Simulation summary

compound	space group	case	method	remark	result
RbGeSbBr6	P312	-	optB88-vdW	doubtful: it relaxed to a cell whose proportions differ from the given one's by over 8%	volume per atom 37.4 A^3/atom
Mg3Y3Zn2Al	No. 189	-	HSEsol	-	electronic density of states near the Fermi level (within about 0.2 eV) 0.384 states/eV per atom
SrBaF4	No. 166	-	HSE06	-	calculated bandgap 8.71 eV
LaNiPdAs2	I-4m2	+1.5% biaxial strain in the (110) plane, other dimensions held	PBEsol	-	avg. NN distance rNN 2.621 angstrom; shortest center-to-vertex distance in the Pd coordination polyhedron 2.465 angstrom; longest Pd bond length in the first coordination shell 2.465 angstrom